Q: What does PET-MAD-S 1.6 (machine-learned potential) give for ZrTi6Sn4 (R-3m, No. 166) (remark: without LO-TO splitting)?
A: The top zone-centre optical mode is 274 cm⁻¹.

Task: estimate the PET-MAD-S 1.6 (machine-learned potential) result for HfZr3Si2C6 (P3m1) (remark: without LO-TO splitting).
Answer: top zone-centre optical mode 865 cm⁻¹

Q: What does PET-OMat-S (machine-learned potential) give for SrY4Te5 (R-3m) (remark: without LO-TO splitting)?
A: The top zone-centre optical mode is 167 cm⁻¹.

Q: What does PET-OMat-S (machine-learned potential) give for PdO2F (C2221, No. 20) (remark: without LO-TO splitting)?
A: The top zone-centre optical mode is 1035 cm⁻¹.